LiCo2O4 [C2/c], double counting: fixed, bands: pbesol, kelvin: 600; PBEsol+DMFT at 600 K with a fixed double counting, paramagnetic; paramagnetic DMFT band gap 0.0 eV; correlation-induced mass enhancement calculated with DMFT 1.72; Sommerfeld coefficient γ per formula unit from DMFT 38.7 mJ/(mol K²); largest dynamically screened local magnetic moment along a single axis in the paramagnetic phase (DMFT) 0.53 μ_B; largest DMFT instantaneous local moment m_inst along the spin quantisation axis 1.39 μ_B
Ru₂FeMn [Pmm2], double counting: fixed, bands: pbesol, kelvin: 600; PBEsol+DMFT at 600 K with a fixed double counting, paramagnetic; paramagnetic DMFT band gap 0.0 eV; correlation-induced mass enhancement calculated with DMFT 2.84; Sommerfeld coefficient γ per formula unit from DMFT 35.8 mJ/(mol K²); largest dynamically screened local magnetic moment along a single axis in the paramagnetic phase (DMFT) 1.97 μ_B; largest DMFT instantaneous local moment m_inst along the spin quantisation axis 2.79 μ_B
CoMg₂ [Fm3̄m]; PBEsol+DMFT at 600 K with a fixed double counting, paramagnetic; paramagnetic DMFT band gap 0.0 eV; correlation-induced mass enhancement calculated with DMFT 2.36; Sommerfeld coefficient γ per formula unit from DMFT 24.7 mJ/(mol K²); largest DMFT instantaneous local moment m_inst along the spin quantisation axis 1.34 μ_B; largest dynamically screened local magnetic moment along a single axis in the paramagnetic phase (DMFT) 0.76 μ_B
Al₄GaFe₇ [P3̄m1]; PBEsol+DMFT at 600 K with a fixed double counting, paramagnetic; paramagnetic DMFT band gap 0.0 eV; largest DMFT instantaneous local moment m_inst along the spin quantisation axis 2.22 μ_B; largest dynamically screened local magnetic moment along a single axis in the paramagnetic phase (DMFT) 1.57 μ_B
NiCo₄La [P6̄m2], double counting: fixed, bands: r2scan, kelvin: 600; r2SCAN+DMFT at 600 K with a fixed double counting, paramagnetic; paramagnetic DMFT band gap 0.0 eV; largest dynamically screened local magnetic moment along a single axis in the paramagnetic phase (DMFT) 0.60 μ_B; largest DMFT instantaneous local moment m_inst along the spin quantisation axis 1.53 μ_B
CuNi₄Co₃ [P4/mmm], double counting: fixed, bands: r2scan, kelvin: 600; r2SCAN+DMFT at 600 K with a fixed double counting, paramagnetic; paramagnetic DMFT band gap 0.0 eV; largest dynamically screened local magnetic moment along a single axis in the paramagnetic phase (DMFT) 0.85 μ_B; largest DMFT instantaneous local moment m_inst along the spin quantisation axis 1.60 μ_B
Pd₅CoGe₃ [Amm2], double counting: fixed, bands: r2scan, kelvin: 600; r2SCAN+DMFT at 600 K with a fixed double counting, paramagnetic; paramagnetic DMFT band gap 0.0 eV; correlation-induced mass enhancement calculated with DMFT 1.43; Sommerfeld coefficient γ per formula unit from DMFT 14.8 mJ/(mol K²); largest dynamically screened local magnetic moment along a single axis in the paramagnetic phase (DMFT) 0.47 μ_B; largest DMFT instantaneous local moment m_inst along the spin quantisation axis 1.45 μ_B
Ni₉Hf₂Ge [P4/mmm]; PBEsol+DMFT at 600 K with a fixed double counting, paramagnetic; paramagnetic DMFT band gap 0.0 eV; correlation-induced mass enhancement calculated with DMFT 1.30; Sommerfeld coefficient γ per formula unit from DMFT 7.2 mJ/(mol K²); largest DMFT instantaneous local moment m_inst along the spin quantisation axis 1.01 μ_B; largest dynamically screened local magnetic moment along a single axis in the paramagnetic phase (DMFT) 0.06 μ_B